{"compound": "rhombohedral C3 N1 S3 Sc8", "space_group": "R-3m", "system": "neutral S interstitial, 30-atom cell, μ_i = μ_i(pure element)", "method": "HSE06", "remark": "doubtful: it includes the strain energy of another functional's geometry", "defect formation energy [eV]": -4.38}
{"compound": "NbVCu2Ge4", "space_group": "P4mm", "system": "neutral H interstitial, 32-atom cell, from the pure elements", "method": "r2SCAN", "defect formation energy [eV]": 0.87}
{"compound": "IrAg2Zn5", "space_group": "C2/m", "system": "neutral N interstitial, 32-atom cell, from the pure elements", "method": "MACE-MPA-0 (machine-learned potential)", "defect formation energy [eV]": 1.65}
{"compound": "TaNbO5", "space_group": "C2", "system": "neutral Nb vacancy, 28-atom cell, from the pure elements", "method": "r2SCAN", "defect formation energy [eV]": 13.81}
{"compound": "tetragonal Pb2 Se1 Te1", "space_group": "I41/amd", "system": "neutral Se-on-Pb antisite defect, 32-atom cell, μ_i = μ_i(pure element)", "method": "LDA", "remark": "doubtful: it includes the strain energy of another functional's geometry", "defect formation energy [eV]": 1.89}
{"compound": "tetragonal Ag5 Cu4", "space_group": "I4mm", "system": "neutral Ag vacancy defect (site 4 of 5), 36-atom simulation cell, Ag-rich chemical potentials", "method": "r2SCAN", "defect formation energy [eV]": 0.90}
{"compound": "monoclinic Fe2 Pd5 Pt5", "space_group": "C2/m", "system": "neutral Fe-on-Pt antisite defect (next to 2 Fe, 7 Pd and 3 Pt), 36-atom cell, μ_i = μ_i(pure element)", "method": "PET-OMat-S (machine-learned potential)", "defect formation energy [eV]": -0.09}
{"compound": "tetragonal Hf4 Ni1 Si1", "space_group": "P4/mcc", "system": "neutral Si-on-Ni antisite defect, 24-atom cell, μ_i = μ_i(pure element)", "method": "r2SCAN", "defect formation energy [eV]": -1.30}